{"formula": "hydroxylated hexagonal La2O3(0001), with 10.0 OH per nm²", "case": "reaction O-H* + O-AlCl2* → (O)2AlCl* + HCl (later ligand exchange; following O-H* + AlCl3 → O-AlCl2* + HCl; the grafted Al is bonded to one O and one OH of the surface), 1.20 nm² cell", "xc": "ωB97M-V//r2SCAN+rVV10", "remark": "not checked against measurements; the initial surface has a lower form", "reaction energy (to the separated products) [eV]": 1.61}
{"formula": "oxygen transfer to the surface (MoOCl4* → MoCl4* + O*) on tetragonal MoSi2(112) with Si termination and an initial Si adatom density of 16.9 nm⁻²", "case": "supercell area of 1.24 nm²", "xc": "rev-vdW-DF2", "remark": "this method puts whole depositions too far uphill; the surface itself rearranges; the layer rearranges into a lower form than its reference; the layer has a lower arrangement that the search missed", "reaction energy (each species adsorbed separately) [eV]": -1.38}
{"formula": "amorphous Si3N4 with 4.3 NH2 and 4.3 NH per nm²", "case": "reaction NH2* + H2S → SH* + NH3 (surface group's replacement), 1.16 nm² cell", "xc": "rev-vdW-DF2//r2SCAN+rVV10", "remark": "not checked against measurements; its edge-sharing tetrahedra may be unusually reactive; one patch of a glass that a learned potential made", "reaction energy (from the separated reactants to the separated products) [eV]": -0.10}
{"formula": "H loss from adsorbed SiH3CH3 to give SiH2CH3* and H* on the Ni/Si termination of NiSi(111) after preadsorption of 8.6 CO/nm²", "case": "supercell area of 1.16 nm²", "xc": "r2SCAN+rVV10//rev-vdW-DF2", "remark": "not checked against measurements; the surface itself rearranges; the layer rearranges into a higher form than its reference, and a lower one may exist", "reaction energy (each species adsorbed separately) [eV]": -0.16}